[DFT-r2SCAN] monoclinic Ba2Nb2O7 (C2/m), (021)-oriented surface: surface energy = 0.58 J/m²
[DFT-r2SCAN] Sr2Ru3O8 (C2/m), (100) surface: surface energy = 0.90 J/m²
[DFT-r2SCAN] alpha-Si3N4 (P31c), (10-11)-oriented surface (remark: may be polar): surface energy = 3.01 J/m² [experiment: Si3N4 (phase not stated): mean surface energy 1.8 J/m² (clean powder surface)]
[r2SCAN+D4] VS2I2 (P-1), (101) surface: surface energy = 0.17 J/m²
[r2SCAN+rVV10] monoclinic Cd2Ge2As3P (C2), (11-1)-oriented surface: surface energy = 0.74 J/m²
[DFT-r2SCAN] Pa2PtAl3 (P63/mmc), (11-20) surface: surface energy = 1.67 J/m²
[DFT-r2SCAN] minrecordite CaZn(CO3)2, (10-14)-oriented surface: surface energy = 0.49 J/m²
[DFT (LDA)] C40 NbSi2, (22-43)-oriented surface: surface energy = 2.40 J/m²
[DFT-r2SCAN] orthorhombic Ti4AlN2 (Cmcm), (001)-oriented surface: surface energy = 2.08 J/m²
[DFT-r2SCAN] Ti4N (Cmmm), (110) surface: surface energy = 2.19 J/m²
[r2SCAN+rVV10] orthorhombic CaMgTl (Pnma), (101)-oriented surface: surface energy = 0.76 J/m²
[DFT-r2SCAN] Y3Si5 (Fdd2), (101) surface: surface energy = 1.07 J/m²